First-principles data

Task: estimate the r2SCAN result for a (1 0 0) slab of B2 CdSc.
Answer: E$_{surf}$ 1.39 J/m^2

Task: estimate the r2SCAN+rVV10 result for the (11-23) surface of ZnGa4As4S (space group R3m) (remark: may be polar).
Answer: E$_{surf}$ 0.98 J/m^2

Task: estimate the r2SCAN result for a (1 0 2) slab of ordered Hf$_{1.5}$Zr$_{0.5}$N (space group Pm, #6).
Answer: E$_{surf}$ 2.29 J/m^2

Q: What does r2SCAN+rVV10 give for a (1 1 1) slab of SiS (silicon monosulfide) (space group Pnma, #62)?
A: The E$_{surf}$ is 0.26 J/m^2.

Task: estimate the r2SCAN result for the (111) surface of CdTi2O5 (space group Cmcm).
Answer: E$_{surf}$ 0.91 J/m^2

Task: estimate the r2SCAN result for the (101) surface of MgRh2P (space group Pnma).
Answer: E$_{surf}$ 1.50 J/m^2

Task: estimate the r2SCAN result for a (0 0 1) slab of As$_{2}$HgO$_{8}$Ti (space group C2/m, #12).
Answer: E$_{surf}$ 0.50 J/m^2

Q: What does r2SCAN give for a (0 1 0) slab of hafnium titanium carbide HfTi$_{2}$C$_{3}$ (space group Immm, #71)?
A: The E$_{surf}$ is 1.76 J/m^2.

Task: estimate the r2SCAN result for a (1 0 $\bar{1}$) slab of ordered Hf$_{0.875}$Zr$_{0.125}$O$_{2}$ (space group P1, #1).
Answer: E$_{surf}$ 1.45 J/m^2

Task: estimate the r2SCAN result for a (1 0 1) slab of titanium niobium carbide Ti$_{2}$NbC (space group C2/m, #12).
Answer: E$_{surf}$ 1.91 J/m^2

Task: estimate the r2SCAN+rVV10 result for a (1 1 1) slab of CrB-type AlZr.
Answer: E$_{surf}$ 1.91 J/m^2

Task: estimate the r2SCAN result for a (1 1 $\bar{1}$) slab of nickel palladium silicide NiPdSi$_{2}$ (space group P2$_{1}$/m, #11) (non-spin-polarized).
Answer: E$_{surf}$ 1.50 J/m^2

Task: estimate the r2SCAN result for a (0 2 1) slab of strontium vanadium oxide SrV$_{2}$O$_{5}$ (space group Pmmn, #59).
Answer: E$_{surf}$ 0.85 J/m^2

Q: What does r2SCAN give for a (1 1 $\bar{1}$) slab of titanium oxide Ti$_{11}$O$_{14}$ (space group C2/m, #12)?
A: The E$_{surf}$ is 1.22 J/m^2.

Task: estimate the PBEsol result for a (0 4 1) slab of yttrium chromium boride YCrB$_{4}$ (space group Pbam, #55).
Answer: E$_{surf}$ 2.87 J/m^2

Task: estimate the r2SCAN result for a (01$\bar{1}$5) slab of barium nickel oxide Ba$_{3}$NiO$_{4}$ (space group R3c, #161) (remark: perhaps lowered by a distortion).
Answer: E$_{surf}$ 0.73 J/m^2